* In₂O₃ in the Ia-3 structure with 1.56% substitution of In by La (4.8×10²⁰ cm⁻³), neutral dopants in a periodic supercell, site with 6 O neighbours, lattice fixed at the undoped host's r2SCAN values, site symmetry 2: r2SCAN (remark: not checked against measurements; another form is close in energy, and other methods may prefer it) fractional lattice constant change divided by dopant number density 4.03 Å³, calculated bandgap shift caused solely by the dopants' lattice strain -0.033 eV